Computed values

At the G0W0 for the filled bands (from r2SCAN, with r2SCAN's spin-orbit coupling) level, K2Zn3F8 (C2/m) shows a calculated E_g (G0W0) of 8.83 eV, a QP bandgap minus upper VB width (one-shot GW) of 3.92 eV, an upper valence bandwidth (G₀W₀) of 4.91 eV, a calculated G0W0 band gap minus the depth of the outermost core band below the VBM of -2.40 eV, a G₀W₀ quasiparticle binding energy of the uppermost core band referenced to the top of the valence band of 11.23 eV and a width of the state-free energy window above the outer core band of 6.31 eV.
According to G₀W₀@r2SCAN, pseudocubic Si3P4 (P-43m, cubic) has a calculated E_g (G0W0) of 1.15 eV.